crystal	symmetry	theory	DOS within ~0.4 eV of EF [states/eV per atom]
ZnAg2Ca3	P4/mmm, tetragonal	DFT (PBEsol)	0.682
Au2RhSc	I4/mmm, tetragonal	SOGGA	0.536